{"formula": "Br6 Ca1 In1 Mg1 Na1", "sg": "R3, No. 146", "xc": "DFT-r2SCAN", "formation energy from the elements [eV/atom]": -1.78}
{"formula": "titanium arsenide Ti4As5", "sg": "I4/m, No. 87", "xc": "DFT-PBEsol", "formation energy from the elements [eV/atom]": -0.78}
{"formula": "As4 O3 Rh4 S1", "sg": "Cm, No. 8", "xc": "DFT-r2SCAN", "formation energy from the elements [eV/atom]": -0.83}
{"formula": "intermetallic Ti3Rh2Pt", "sg": "P4/mmm, No. 123", "xc": "PET-MAD-S 1.6 (machine-learned potential)", "formation energy from the elements [eV/atom]": -0.84}
{"formula": "S2 Se2 Tl3 V1", "sg": "Fmm2, No. 42", "xc": "DFT-r2SCAN", "formation energy from the elements [eV/atom]": -0.71}
{"formula": "Hf1 Mg2 O8 Sn1 Zn2", "sg": "C2/m, No. 12", "xc": "DFT-PBEsol", "formation energy from the elements [eV/atom]": -2.31}
{"formula": "As2 Ga2 In1 Sb1", "sg": "P3m1, No. 156", "xc": "DFT-r2SCAN", "formation energy from the elements [eV/atom]": -0.27}
{"formula": "intermetallic Sc3Zr", "sg": "P4/mmm, No. 123", "xc": "SCAN+rVV10", "formation energy from the elements [eV/atom]": 0.03}
{"formula": "intermetallic Ca4AuCu", "sg": "I422, No. 97", "xc": "PET-MAD-S 1.6 (machine-learned potential)", "formation energy from the elements [eV/atom]": -0.31}
{"formula": "gallium aluminum arsenide Ga4AlAs5", "sg": "I-4, No. 82", "xc": "PET-OMat-S+D3(BJ) (machine-learned potential)", "formation energy from the elements [eV/atom]": -0.31}
{"formula": "Pt10GaSn", "sg": "P-1", "xc": "SCAN+rVV10", "remark": "doubtful: it includes the strain energy of another functional's geometry", "formation energy from the elements [eV/atom]": -0.22}
{"formula": "TaCo3", "sg": "I4/mmm", "xc": "BEEF-vdW", "formation energy from the elements [eV/atom]": -0.13}